Simulation summary

WC gives Ge1 Li1 Na1 O6 Te1 [No. 146] an electron band mass of 0.49 m₀. DFT-PBEsol gives MgCd2Hg2S5 [R3m] an electron band mass of 0.07 m₀. DFT-r2SCAN gives zircon-type BVO (-2.4% biaxial strain in the (001) plane) an electron band mass of 1.07 m₀. AM05 gives Ga1 In1 Na2 Se4 [No. 82] an electron band mass of 0.23 m₀.